[r2SCAN+rVV10] non-crystalline HfO2 with 6.7 surface OH groups per square nanometer, tetrakis(dimethylamido)hafnium adsorbed on a full inhibitor layer of FC6H4NH2 (bound by FC6H4NH2 + OH* → C6H5NF* + H2O; 3.3 per nm²), less one molecule per cell,, in-plane cell area 1.19 nm² (remark: not checked against measurements; one patch of a glass that a learned potential made): molecular E_ads, negative for exothermic adsorption = -1.19 eV